Simulation summary

PBEsol run on (301)-oriented tetragonal Pd₂CoIn surface [No. 139] finished: E_surf = 1.58 J/m²
the learned potential PET-MAD, at its own relaxed structure and not DFT's run on triclinic ZrNbMoS₅ [No. 1] finished: volume V after geometry optimisation with a machine-learned force field = 19.13 Å³ per atom, ML-potential energy of formation for structures optimised with the same potential = -1.173 eV per atom, MLIP energy above competing phases (MLIP-relaxed structures) = 200 meV per atom
r²SCAN run on monoclinic VGaSi₂ [No. 5] (remark: the magnetic order is undecided) finished: magnetization M = 0.04 μB per atom
derived from VASP (r2SCAN) and from the RPA on formation and cohesion (on r2SCAN's orbitals) run on rhombohedral InRhF₆ [No. 148] finished: RPA correction to the DFT formation energy = 0.16 eV per atom